Computed values

Within HSE06, a neutral indium-on-arsenic antisite (InAs) (site 2 of 3) in InAl4As3Sb2 in Cm (30-atom simulation cell, with respect to the elemental phases) (remark: doubtful: it includes the strain energy of another functional's geometry) is found to have a formation energy of 3.7 eV.
A neutral H interstitial in GaAl3N4 in I-42m (40-atom cell, from the pure elements) was studied in PBEsol (remark: doubtful: the cell isn't fully relaxed), where its formation energy equals 2.9 eV.
Neutral carbon in an interstitial position (C_i) in Sc2CoNiGa10 in P4/mmm (28-atom simulation cell, with respect to the elemental phases) was studied in r²SCAN+SOC, where its formation energy equals 2.0 eV.
A neutral H interstitial in Sc2Pd2Ge3 in P21/m (28-atom cell, from the pure elements) was studied in r²SCAN+SOC (remark: doubtful: it includes the strain energy of another functional's geometry), where its formation energy equals 0.4 eV.
A neutral Bi vacancy in Ba5Bi2P in P-1 (32-atom cell, from the pure elements) was studied in rev-vdW-DF2 (remark: doubtful: it includes the strain energy of another functional's geometry), where its formation energy equals 3.0 eV.
Within HSE06, a neutral ruthenium monovacancy (VRu) in RuIr3Co3 in P63/m (28-atom simulation cell, with respect to the elemental phases) (remark: doubtful: it includes the strain energy of another functional's geometry) is found to have a formation energy of 0.8 eV.
A neutral gallium monovacancy (VGa) in NaIn2GaI4 in P2/m (32-atom simulation cell, with respect to the elemental phases) was studied in PET-OMat-S (machine-learned potential), where its formation energy equals 0.2 eV.
A neutral indium-on-magnesium antisite (InMg) (site 5 of 5) in Mg12In3Ga in P4/mmm (32-atom simulation cell, with respect to the elemental phases) was studied in PBEsol, where its formation energy equals -0.1 eV.
A neutral tin-on-titanium antisite (SnTi) (11-fold site) in Ti6GaSn2 in P31m (27-atom simulation cell, with respect to the elemental phases) was studied in r²SCAN, where its formation energy equals 1.8 eV.
Neutral oxygen in an interstitial position (O_i) in Mo3S3Se2Te in P1 (36-atom simulation cell, with respect to the elemental phases) was studied in PBEsol (remark: doubtful: it includes the strain energy of another functional's geometry), where its formation energy equals 1.0 eV.
A neutral silver monovacancy (VAg) in HfRh2Ag in P4/mmm (32-atom simulation cell, with respect to the elemental phases) was studied in MACE-MPA-0 (machine-learned potential), where its formation energy equals 1.7 eV.
Within HSE06, a neutral tellurium monovacancy (VTe) in lutetium(III) telluride in R-3 (in the tellurium-rich limit, using a cell of 30 atoms) (remark: doubtful: it includes the strain energy of another functional's geometry) is found to have a formation energy of 4.1 eV.
A neutral bismuth-on-palladium antisite (BiPd) (site 1 of 4) in Hf2Pd9Bi in P4/mmm (24-atom simulation cell, with respect to the elemental phases) was studied in HSE06 (remark: doubtful: it includes the strain energy of another functional's geometry), where its formation energy equals 2.5 eV.
A neutral tantalum monovacancy (VTa) in iron(II) tantalate in C2/m (36-atom simulation cell, with respect to the elemental phases) was studied in PBEsol (remark: doubtful), where its formation energy equals 6.8 eV.
Within PET-MAD-S 1.6 (machine-learned potential), a neutral Al-on-Rh antisite in Hf3Rh2NiInAl2 in Cm (27-atom cell, from the pure elements) is found to have a formation energy of 1.5 eV.
Neutral oxygen in an interstitial position (O_i) in Na2AcBiSe4 in P2/m (32-atom simulation cell, with respect to the elemental phases) was studied in MACE-MPA-0+D3(BJ) (machine-learned potential), where its formation energy equals -1.2 eV.
A neutral copper-on-yttrium antisite (CuY) in Y2CuSe in R-3m (28-atom simulation cell, with respect to the elemental phases) was studied in MS1 (remark: doubtful: it includes the strain energy of another functional's geometry), where its formation energy equals 2.3 eV.
Within r²SCAN, a neutral phosphorus-on-niobium antisite (PNb) (site 3 of 3) in Ta2Nb4As3P3 in C2 (36-atom simulation cell, with respect to the elemental phases) is found to have a formation energy of 4.1 eV.
A neutral tin monovacancy (VSn) in In9GaSn2 in P4/mmm (24-atom simulation cell, with respect to the elemental phases) was studied in HSE06 (remark: doubtful: it includes the strain energy of another functional's geometry), where its formation energy equals 0.1 eV.
A neutral Nb-on-V antisite in TiNbVSn in F-43m (32-atom cell, from the pure elements) was studied in PET-OMat-S (machine-learned potential), where its formation energy equals 0.1 eV.
Within rVV10, the neutral bismuth self-interstitial (Bi_i) in BiSb5Se6Te3 in P1 (30-atom simulation cell, with respect to the elemental phases) (remark: doubtful) is found to have a formation energy of 1.9 eV.
A neutral barium monovacancy (VBa) in Ba2IrAgN in P4/mmm (30-atom simulation cell, with respect to the elemental phases) was studied in r²SCAN+SOC (remark: doubtful: it includes the strain energy of another functional's geometry), where its formation energy equals 2.5 eV.
A neutral Ba vacancy in Ba2Au in I4/mcm (24-atom cell, Ba-rich) was studied in HSE06 (remark: doubtful: it includes the strain energy of another functional's geometry), where its formation energy equals 0.8 eV.
Within optB88-vdW, a neutral tellurium monovacancy (VTe) (site 4 of 5) in Ge2BiInTe5 in P3m1 (36-atom simulation cell, with respect to the elemental phases) (remark: doubtful: it includes the strain energy of another functional's geometry) is found to have a formation energy of 1.1 eV.